Task: estimate the optB86b-vdW result for RhNi (R-3m).
Answer: density of states within about 0.2 eV of the Fermi level 1.854 states/eV per atom, mean Fermi velocity 3.066 10⁵ m/s, spin polarisation near the Fermi level -16.32 % and largest spin moment on one atom 0.571 μB

Task: estimate the PBE result for Ag<sub>3</sub>Cu<sub>3</sub>Al<sub>2</sub> (R-3m).
Answer: density of states within about 0.2 eV of the Fermi level 0.271 states/eV per atom

Task: estimate the PBE result for La<sub>6</sub>AlSn (P4/mmm).
Answer: density of states within about 0.2 eV of the Fermi level 1.415 states/eV per atom, shear modulus (Hill average) 23.02 GPa, Young's modulus (Hill average) 58.56 GPa, elastic constant C11 63.16 GPa, elastic constant C12 32.43 GPa and elastic constant C13 32.65 GPa

Task: estimate the r2SCAN result for ScAuGe (P6<sub>3</sub>mc) (+3% biaxial strain in the (11-20) plane) (remark: doubtful: the average over energy may be far from the value at the Fermi level itself, and can even change the other way).
Answer: density of states within about 0.2 eV of the Fermi level 0.371 states/eV per atom

Q: What does PBEsol give for Sr<sub>2</sub>HfMnO<sub>6</sub> (P4/mmm) (+4.5% uniaxial strain along [100], other dimensions held) (remark: not the ground state; doubtful)?
A: The density of states within about 0.2 eV of the Fermi level is 0.210 states/eV per atom and the spin polarisation near the Fermi level is 82.89 %.

Q: What does LDA give for TiMoSi4 (F222)?
A: The density of states within about 0.2 eV of the Fermi level is 0.366 states/eV per atom.

Task: estimate the PBE+D3(BJ) result for BiSbSe4 (P-6m2).
Answer: density of states within about 0.2 eV of the Fermi level 0.607 states/eV per atom

Q: What does RPBE give for strontium pernitride (I4/mmm)?
A: The density of states within about 0.2 eV of the Fermi level is 0.572 states/eV per atom and the mean Fermi velocity is 4.640 10⁵ m/s.

Q: What does RPBE give for CdHgSTe (P4/mmm) (at 4.5 GPa)?
A: The density of states within about 0.2 eV of the Fermi level is 0.260 states/eV per atom and the mean Fermi velocity is 6.852 10⁵ m/s.

Task: estimate the LDA+SOC result for hafnium(IV) telluride (P-3m1).
Answer: density of states within about 0.2 eV of the Fermi level 0.328 states/eV per atom and mean Fermi velocity 5.081 10⁵ m/s

Task: estimate the PBEsol result for copper.
Answer: density of states within about 0.2 eV of the Fermi level 0.297 states/eV per atom, mean Fermi velocity 10.96 10⁵ m/s, shear modulus (Hill average) 58.61 GPa, Young's modulus (Hill average) 157.2 GPa, Poisson's ratio (Hill average) 0.341 and longitudinal speed of sound in a polycrystal 5.111 km/s
Experimentally, it has a shear modulus of 45.5 GPa (polycrystal, 293 K), a Young's modulus of 117 GPa (hard temper), a Poisson's ratio of 0.34 (isotropic) and a longitudinal speed of sound of 4.7 km/s (polycrystal, 293 K).

Task: estimate the optB86b-vdW result for ZrWSe<sub>2</sub>Te<sub>2</sub> (P3m1).
Answer: density of states within about 0.2 eV of the Fermi level 0.465 states/eV per atom